First-principles data

CCSD(T)//ωB97X-D3(BJ) gives the homogeneous gas-phase protolytic reaction between Ta(OH)2Br3 and H2O producing Ta(OH)3Br2 and HBr (remark: the same calculation in ωB97M-V missed its lab check on activation energies; a lower saddle may exist; its basis overbinds saddles with such heavy atoms, so the barrier is probably too low) an enthalpy of the singlet transition state for step 2 of 2 relative to the separated reactants at 298 K of -7.8 kJ mol⁻¹.